First-principles data

Formula & Symmetry & Case & Method & Remark & Result \\
\hline
TiNb3O8 & Immm & at 16 GPa & DFT-PBEsol & - & density of states within about 0.4 eV of the Fermi energy 0.477 states/eV per atom \\
simple cubic Ge & - & - & AM05+SOC & - & density of states within about 0.4 eV of the Fermi energy 0.482 states/eV per atom \\
tetragonal ReMoO6 & P4mm, tetragonal & - & DFT-PBE & doubtful & density of states within about 0.4 eV of the Fermi energy 0.161 states/eV per atom \\
trigonal Ti3ReS5Se3 & P3m1, trigonal & at the lattice parameters of Mo3ReS5Se3 & optB88-vdW & - & density of states within about 0.4 eV of the Fermi energy 0.494 states/eV per atom; maximum atom-resolved spin moment 0.002 μB \\
Mo4S5SeTe2 & P3m1 & at 4 GPa & rev-vdW-DF2 & doubtful & density of states within about 0.4 eV of the Fermi energy 0.116 states/eV per atom \\
rhombohedral Li4Ru3NiO8 & R-3m, rhombohedral & - & DFT-PBEsol & - & density of states within about 0.4 eV of the Fermi energy 0.463 states/eV per atom; spin polarisation near the Fermi level -48.51 %; maximum atom-resolved spin moment 1.545 μB \\
trigonal Ti2Te3 & P-31c, trigonal & ε_[0001] = -1.6%, uniaxial & DFT-r2SCAN & - & density of states within about 0.4 eV of the Fermi energy 0.725 states/eV per atom; elastic strain energy 1.616 meV atom⁻¹; tension-positive uniaxial stress -1.190 GPa \\
trigonal Hf3Mo3CN5 & P3m1, trigonal & - & WC & - & density of states within about 0.4 eV of the Fermi energy 0.498 states/eV per atom \\